At the a mean-field microkinetic model on optB88-vdW//rev-vdW-DF2 (worse than guessing on published processes) level, thermal ALD of TiAl on Al-terminated γ-TiAl(110) from Ti(N(CH3)2)3Cp, then Al(N(CH3)2)3, then H2 (doses: 10 Pa for 2 s then 100 Pa for 10 s then 100 Pa for 10 s, with 5 s purges) (remark: this model missed its lab check; the model has no sink for the precursor's carbon, so any that stays limits growth; saturation is unsure, as dense layers rebuild the surface; no growth of TiAl, with solid TiC favoured; that may be false, as this functional puts deposition too far uphill; not yet steady) shows a net Al growth per cycle (300 °C) of -0.015 atoms/nm², a net Ti growth per cycle (300 °C) of 0.00 atoms/nm², a net Al growth per cycle (400 °C) of -0.0072 atoms/nm² and a net Ti growth per cycle (400 °C) of 0.00 atoms/nm².

At the a mean-field microkinetic model on optB88-vdW//rev-vdW-DF2 (worse than guessing on published processes) level, thermal Al3Ta ALD on Al3Ta(110) with Al termination (TaCp(CO)4 precursor pulse, then Al(C2H5)3 co-reactant pulse) (doses: 10 Pa for 2 s then 100 Pa for 10 s, with 5 s purges) (remark: this model missed its lab check; the model has no sink for the precursor's carbon, so any that stays limits growth; no growth of Al3Ta, with solid TaC favoured; that may be false, as this functional puts deposition too far uphill) shows a net Al growth per cycle (100 °C) of 0.00 atoms/nm² and a net Ta growth per cycle (100 °C) of 0.00 atoms/nm².

At the a mean-field microkinetic model on r2SCAN+rVV10//rev-vdW-DF2 (worse than guessing on published processes) level, thermal-mode ALD of Al3Sc, step 1 ScI3, step 2 AlCl3, step 3 H2, on the Al3Sc(111) growth surface with both Al and Sc in the terminating layer (doses: 10 Pa for 2 s then 100 Pa for 10 s then 100 Pa for 10 s, with 5 s purges) (remark: this model missed its lab check; saturation is unsure, as dense layers rebuild the surface; no growth of Al3Sc, with solid ScCl3 favoured; that may be false, as this functional puts deposition too far uphill) shows a net Al growth per cycle (100 °C) of 0.00 atoms/nm² and a net Sc growth per cycle (100 °C) of 0.00 atoms/nm².

At the a mean-field microkinetic model on r2SCAN+rVV10//rev-vdW-DF2 (worse than guessing on published processes) level, thermal ALD of RuAl on Al-terminated RuAl(100) from RuCp2, then Al(C2H5)3 (doses: 10 Pa for 2 s then 100 Pa for 10 s, with 5 s purges) (remark: this model missed its lab check; the model has no sink for the precursor's carbon, so any that stays limits growth; the cycles deposit an excess of the co-reactant's metal; the co-reactant alone keeps depositing its own metal) shows a net Al growth per cycle (200 °C) of 12 atoms/nm², a net Ru growth per cycle (200 °C) of 0.00 atoms/nm², a net Al growth per cycle (300 °C) of 1900 atoms/nm², a net Ru growth per cycle (300 °C) of 0.027 atoms/nm², a net Al growth per cycle (400 °C) of 86000 atoms/nm² and a net Ru growth per cycle (400 °C) of 0.12 atoms/nm².

At the a mean-field microkinetic model on RPBE//rev-vdW-DF2 (worse than guessing on published processes) level, thermal ALD of IrAl on Al/Ir-terminated IrAl(110) from IrF6, then AlH(CH3)2 (doses: 10 Pa for 2 s then 100 Pa for 10 s, with 5 s purges) (remark: this model missed its lab check; some by-products' volatility is assumed; saturation is unsure, as dense layers rebuild the surface; no growth of IrAl, with solid C favoured; that may be false, as this functional puts deposition too far uphill; the outcome rests on a by-product's vapour pressure, which is very unsure) shows a net Al growth per cycle (200 °C) of 0.00 atoms/nm² and a net Ir growth per cycle (200 °C) of 0.085 atoms/nm².

According to a mean-field microkinetic model on optB88-vdW//rev-vdW-DF2 (worse than guessing on published processes), thermal ALD of CoAl with Co(1,4-diisopropyl-1,4-diazabutadiene)2, AlCl3 and H2 dosed in that order onto the (110) face of CoAl terminated by both aluminum and cobalt (doses: 10 Pa for 2 s then 100 Pa for 10 s then 100 Pa for 10 s, with 5 s purges, iPr-dad: 1,4-diisopropyl-1,4-diazabutadiene) (remark: this model missed its lab check; the model has no sink for the precursor's carbon, so any that stays limits growth; self-limited growth, off the film's composition, with solid AlN favoured; not yet steady) has a net Al growth per cycle (300 °C) of 0.00 atoms/nm² and a net Co growth per cycle (300 °C) of 0.37 atoms/nm².

At the a mean-field microkinetic model on optB88-vdW//rev-vdW-DF2 (worse than guessing on published processes) level, thermal ALD of NiAl on Al/Ni-terminated NiAl(110) from Ni(EtCp)2, then AlH3(N(CH3)3) (doses: 10 Pa for 2 s then 100 Pa for 10 s, with 5 s purges) (remark: this model missed its lab check; growth from the precursor alone may be false; the model has no sink for the precursor's carbon, so any that stays limits growth; unlimited, CVD-like growth from an endless supply of gas, off the film's composition, with solid C favoured; the co-reactant alone keeps depositing its own metal) shows a net Al growth per cycle (300 °C) of 1.2e+07 atoms/nm² and a net Ni growth per cycle (300 °C) of 3.5 atoms/nm².

According to a mean-field microkinetic model on optB88-vdW//rev-vdW-DF2 (worse than guessing on published processes), thermal ALD of RhAl on Al/Rh-terminated RhAl(110) from Rh(acac)(CO)2, then Al(CH3)3 (doses: 10 Pa for 2 s then 100 Pa for 10 s, with 5 s purges, acac: acetylacetonate) (remark: this model missed its lab check; the model has no sink for the precursor's carbon, so any that stays limits growth; saturation is unsure, as dense layers rebuild the surface; self-limited growth, off the film's composition, with solid C favoured) has a net Al growth per cycle (200 °C) of 0.091 atoms/nm² and a net Rh growth per cycle (200 °C) of 0.20 atoms/nm².

According to a mean-field microkinetic model on rev-vdW-DF2 (worse than guessing on published processes), the thermal ALD sequence of TiBr4 followed by Al(CH3CH(CH2)CH3)3 for Al3Ti growth on (110)-oriented, Al-terminated Al3Ti (doses: 10 Pa for 2 s then 100 Pa for 10 s, with 5 s purges) (remark: this model missed its lab check; whether it grows is reversed if a metal atom can join or leave the film with one halogen; no growth of Al3Ti; that may be false, as this functional puts deposition too far uphill; the co-reactant alone keeps depositing its own metal; not yet steady) has a net Al growth per cycle (100 °C) of -0.0081 atoms/nm² and a net Ti growth per cycle (100 °C) of 0.018 atoms/nm².

According to a mean-field microkinetic model on rev-vdW-DF2 (worse than guessing on published processes), thermal ALD of CuAl2 on Al-terminated θ-CuAl2(001) from Cu(acac)2, then Al(C2H5)3 (doses: 10 Pa for 2 s then 100 Pa for 10 s, with 5 s purges, acac: acetylacetonate) (remark: this model missed its lab check; the precursor already loosens a ligand as it lands; the model has no sink for the precursor's carbon, so any that stays limits growth; saturation is unsure, as dense layers rebuild the surface; no growth of CuAl2, with solid C favoured; that may be false, as this functional puts deposition too far uphill; the co-reactant alone keeps depositing its own metal) has a net Al growth per cycle (300 °C) of 0.00 atoms/nm² and a net Cu growth per cycle (300 °C) of 0.00 atoms/nm².